{"formula": "BaAg2Nb2O7", "sg": "Imm2", "xc": "r²SCAN", "average volume of silver atoms by Bader partitioning [Å3]": 20.2, "average volume of barium atoms by Bader partitioning [Å3]": 20.2, "average volume of niobium atoms by Bader partitioning [Å3]": 9.2, "average volume of oxygen atoms by Bader partitioning [Å3]": 13.5}
{"formula": "Sn2TeTi8", "sg": "C2/m", "xc": "r²SCAN", "average volume of titanium atoms by Bader partitioning [Å3]": 14.8, "average volume of tin atoms by Bader partitioning [Å3]": 27.7, "average volume of tellurium atoms by Bader partitioning [Å3]": 27.2}